Calculated properties

PBE predicts that W3TeO12 (Pmmm) (remark: doubtful) has an electron band mass of 1.16 m₀. r²SCAN predicts that VHf3N4 (R-3m) (pressure: 1.5 GPa) has an average volume per atom of 10.9 Å³ per atom. RPBE predicts that Ga6AlP3As4 (R3m) (+1% (0001) biaxial strain) has an electron band mass of 0.20 m₀. r²SCAN gives TaNbO4 (P21/c) (-1.5% biaxial strain in the (010) plane) an average volume per atom of 11.6 Å³ per atom. PBEsol predicts that Ca2ZrPbO6 (Fm-3m) has an electron band mass of 0.37 m₀. PET-OMAD-S (machine-learned potential) gives SnPb5Ge6 (P-4m2) (remark: without LO-TO splitting) a highest-frequency Γ mode without LO–TO splitting of 206 1/cm. PBEsol predicts that ordered Si0.5Ge2.5N4 (R-3m) ([11-20]–[1-100] shear strain: +6.75%) has a mean nearest-neighbour (NN) spacing of 1.910 angstrom, a shortest Si–neighbor distance in the first coordination shell of 1.901 angstrom and a longest Si–X distance (X = first-shell neighbor) of 1.942 angstrom. PBE+U gives K2CrF5 (C2/m) a magnetization M of 0.00 μB per atom. MACE-MPA-0 (machine-learned potential) gives Eu2AgCuP2 (P-6m2) an elastic stiffness c44 of 31.53 GPa, a VRH Poisson's ratio of 0.281, a polycrystalline longitudinal sound velocity of 3.988 km s⁻¹, a transverse elastic wave velocity in the polycrystal of 2.202 km s⁻¹ and a Debye temperature from elastic constants of 264.2 K. RPBE predicts that ordered W0.5Mo0.5 (Cmmm) has a density of states within about 0.2 eV of the Fermi energy of 0.548 states/eV per atom. PBEsol predicts that Ta3VSe10 (Cm) has a density of states within about 0.4 eV of the Fermi energy of 0.516 states/eV per atom. PBEsol predicts that a sheet of ZrMoSe4 (+1% uniaxial strain in its plane, at right angles to a shortest lattice vector) has a b-axis length of 6.067 angstrom. LAK gives MoTi2C2Si (P-6m2) a computed bandgap of 0.00 eV. TPSS gives HfZrCoP (Pm) a computed bandgap of 0.00 eV. PBEsol predicts that Pt3NiSi4 (Pm) (+1% (001) biaxial strain) has a computed bandgap of 0.00 eV. PBEsol predicts that ordered Zr0.5Ti0.5O2 (P-4m2) has a ΔH_f of -3.21 eV atom⁻¹. Experiment gives ZrTiO4 (Pbcn) a formation enthalpy of -2024.1 kJ/mol, or -3.4964 eV/atom (298 K).